{"compound": "amorphous InGaZnO4 of low density (4.75 g/cm³)", "system": "O atom (bonded to 2 Ga and 1 Zn; 3.14 Å from the defect) at an O vacancy (charge 0; the missing O was bonded to 1 In, 1 Ga and 1 Zn; nearest metals In at 1.5 Å, Zn at 1.7 Å, Ga at 2.7 Å, Zn at 2.9 Å and Zn at 3.5 Å)", "method": "DFT-r2SCAN", "remark": "not checked against measurements; a learned potential made the glass; includes a lasting rearrangement of the glass; with the core hole its sign may differ", "ΔE_B(O 1s, initial state) with respect to the pristine-film O average [eV]": -0.76, "O 1s binding energy shift in the initial-state approximation, relative to the same atom without the defect [eV]": -0.18}
{"compound": "amorphous phase of In-Ga-Zn-O with 2:1:1 cation stoichiometry", "system": "O atom (bonded to 2 In and 1 Zn; 3.03 Å from the defect) at an O vacancy holding one H (charge -1; as H on metal; the missing O was bonded to 4 In; nearest metals In at 1.9 Å, In at 2.4 Å, In at 2.7 Å, In at 2.9 Å and In at 3.5 Å)", "method": "DFT-r2SCAN", "remark": "not checked against measurements; a learned potential made the glass; it may ionize in a larger cell; metals trap two of the electrons, and in HSE06 such forms are almost never as stable as charge +1; without the cell's charged background, about 0.2 eV higher per unit of positive charge; with the core hole its sign may differ", "ΔE_B(O 1s, initial state) with respect to the pristine-film O average [eV]": -0.18, "O 1s binding energy shift in the initial-state approximation, relative to the same atom without the defect [eV]": 0.10}
{"compound": "amorphous gallium-zinc oxide (1:1 Ga:Zn)", "system": "O atom (neighbours Ga at 1.83 Å (which has 5 O), Ga at 1.88 Å (5 O), Zn at 1.93 Å (5 O); 3.88 Å from the defect) at interstitial H (charge -1; as H on metal; nearest metals Zn at 1.6 Å, Ga at 2.2 Å, Ga at 2.4 Å, Ga at 2.9 Å and Ga at 3.0 Å)", "method": "DFT-r2SCAN", "remark": "not checked against measurements; a learned potential made the glass; usually not the lowest form at this charge; without the cell's charged background, about 0.2 eV higher per unit of positive charge; with the core hole its sign may differ", "ΔE_B(O 1s, initial state) with respect to the pristine-film O average [eV]": -1.00, "O 1s binding energy shift in the initial-state approximation, relative to the same atom without the defect [eV]": -0.25}
{"compound": "a-Ga2O3", "system": "O atom (bonded to 2 Ga; 2.76 Å from the defect) at an O vacancy holding two H (charge 0; as two H on metals; the missing O was bonded to 4 Ga; nearest metals Ga at 1.8 Å, Ga at 2.1 Å, Ga at 2.2 Å, Ga at 2.3 Å and Ga at 3.2 Å)", "method": "DFT-r2SCAN", "remark": "not checked against measurements; a learned potential made the glass; with the core hole its sign may differ", "ΔE_B(O 1s, initial state) with respect to the pristine-film O average [eV]": -0.62, "O 1s binding energy shift in the initial-state approximation, relative to the same atom without the defect [eV]": -0.16}
{"compound": "amorphous phase of In-Ga-Zn-O with 2:1:2 cation stoichiometry", "system": "O atom (bonded to 3 In and 1 Zn; 2.96 Å from the defect) at an O vacancy holding one H (charge +1; as H on metal; the missing O was bonded to 2 In and 2 Zn; nearest metals In at 2.1 Å, In at 2.3 Å, Zn at 2.5 Å, Zn at 3.1 Å and In at 3.7 Å)", "method": "DFT-r2SCAN", "remark": "not checked against measurements; a learned potential made the glass; without the cell's charged background, about 0.2 eV higher per unit of positive charge; with the core hole its sign may differ", "ΔE_B(O 1s, initial state) with respect to the pristine-film O average [eV]": -0.41, "O 1s binding energy shift in the initial-state approximation, relative to the same atom without the defect [eV]": 0.00}
{"compound": "amorphous indium-zinc oxide (1:5 In:Zn)", "system": "O atom (bonded to 2 In and 2 Zn; 2.96 Å from the defect) at interstitial H (charge +1; as a hydroxyl; nearest metals Zn at 2.4 Å, In at 2.8 Å, Zn at 2.8 Å, Zn at 2.8 Å and In at 2.9 Å)", "method": "DFT-r2SCAN", "remark": "not checked against measurements; a learned potential made the glass; includes a lasting rearrangement of the glass; without the cell's charged background, about 0.2 eV higher per unit of positive charge; with the core hole its sign may differ", "ΔE_B(O 1s, initial state) with respect to the pristine-film O average [eV]": -0.14, "O 1s binding energy shift in the initial-state approximation, relative to the same atom without the defect [eV]": 0.09}
{"compound": "amorphous phase of In-Ga-Zn-O with 4:2:3 cation stoichiometry", "system": "O atom (bonded to 2 In and 1 Ga; to 1 In and 1 Ga without the defect; 3.77 Å from the defect) at an O vacancy holding two H (charge +2; as one H on metal and a hydroxyl; the missing O was bonded to 3 In and 1 Zn; nearest metals In at 2.0 Å, Zn at 2.1 Å, In at 2.3 Å, In at 2.7 Å and Ga at 3.1 Å)", "method": "DFT-r2SCAN", "remark": "not checked against measurements; a learned potential made the glass; without the cell's charged background, about 0.2 eV higher per unit of positive charge; with the core hole its sign may differ", "ΔE_B(O 1s, initial state) with respect to the pristine-film O average [eV]": -0.52, "O 1s binding energy shift in the initial-state approximation, relative to the same atom without the defect [eV]": 0.77}
{"compound": "amorphous gallium-zinc oxide (5:1 Ga:Zn)", "system": "O atom (bonded to 3 Ga and 1 Zn; 2.49 Å from the defect) at an O vacancy holding one H (charge -1; as H on metal; the missing O was bonded to 3 Ga; nearest metals Ga at 1.6 Å, Ga at 1.8 Å, Ga at 2.1 Å, Ga at 3.4 Å and Ga at 3.4 Å)", "method": "DFT-r2SCAN", "remark": "not checked against measurements; a learned potential made the glass; metals trap two of the electrons, and in HSE06 such forms are almost never as stable as charge +1; without the cell's charged background, about 0.2 eV higher per unit of positive charge; with the core hole its sign may differ", "ΔE_B(O 1s, initial state) with respect to the pristine-film O average [eV]": 0.08, "O 1s binding energy shift in the initial-state approximation, relative to the same atom without the defect [eV]": -0.20}
{"compound": "amorphous In-Ga-Zn oxide (In:Ga:Zn = 5:1:6)", "system": "O atom (bonded to 2 In, 1 Ga and 1 Zn; 2.70 Å from the defect) at an O vacancy holding two H (charge 0; as two H on metals; the missing O was bonded to 3 In; nearest metals In at 2.0 Å, In at 2.4 Å, In at 2.5 Å, In at 2.6 Å and In at 3.1 Å)", "method": "DFT-r2SCAN", "remark": "not checked against measurements; a learned potential made the glass; includes a lasting rearrangement of the glass; with the core hole its sign may differ", "ΔE_B(O 1s, initial state) with respect to the pristine-film O average [eV]": 0.63, "O 1s binding energy shift in the initial-state approximation, relative to the same atom without the defect [eV]": -0.01}
{"compound": "amorphous In-Ga oxide (In:Ga = 1:1)", "system": "O atom (bonded to 1 In and 3 Ga; 2.56 Å from the defect) at interstitial H (charge -1; as H on metal; nearest metals Ga at 1.6 Å, Ga at 2.0 Å, Ga at 2.8 Å, In at 3.2 Å and In at 3.2 Å)", "method": "DFT-r2SCAN", "remark": "not checked against measurements; a learned potential made the glass; usually not the lowest form at this charge; without the cell's charged background, about 0.2 eV higher per unit of positive charge; with the core hole its sign may differ", "ΔE_B(O 1s, initial state) with respect to the pristine-film O average [eV]": 0.07, "O 1s binding energy shift in the initial-state approximation, relative to the same atom without the defect [eV]": -0.03}
{"compound": "amorphous indium-zinc oxide (2:1 In:Zn)", "system": "O atom (neighbours Zn at 1.93 Å (which has 4 O), Zn at 2.03 Å (4 O), Zn at 2.05 Å (4 O), In at 2.22 Å (6 O)), melt-quench model no. 1, without defects", "method": "DFT-r2SCAN", "remark": "not checked against measurements; a learned potential made the glass", "ΔE_B(O 1s, initial state) with respect to the pristine-film O average [eV]": 0.02}
{"compound": "amorphous phase of In-Ga-Zn-O with 3:1:2 cation stoichiometry", "system": "O atom (bonded to 1 In, 1 Ga and 1 Zn; 3.77 Å from the defect) at interstitial H (charge +1; as a hydroxyl; nearest metals In at 2.6 Å, In at 2.7 Å, In at 2.8 Å, Ga at 2.8 Å and In at 2.9 Å)", "method": "DFT-r2SCAN", "remark": "not checked against measurements; a learned potential made the glass; without the cell's charged background, about 0.2 eV higher per unit of positive charge; with the core hole its sign may differ", "ΔE_B(O 1s, initial state) with respect to the pristine-film O average [eV]": -0.14, "O 1s binding energy shift in the initial-state approximation, relative to the same atom without the defect [eV]": 0.20}